HISS predicts that an O vacancy with 2 N in place of 2 O beside it near the interface of amorphous HfO2 on amorphous In2O3 (2.0 Å into the amorphous HfO2 from interface 1) (remark: one site in one model; shallow levels aren't counted; a nearby site is lower; a lower state of another sort isn't counted; includes a wider rearrangement of the stack) has a thermodynamically stable charge state with E_F at the valence band maximum of amorphous In2O3 of 4 e and a q(E_F = E_CBM), a-In2O3 of 0.00 e.